Formula  Space group  Method  DOS near EF (about ±0.2 eV) [states/eV per atom]
Ir3GaGe2  P6/mmm  BLYP  0.458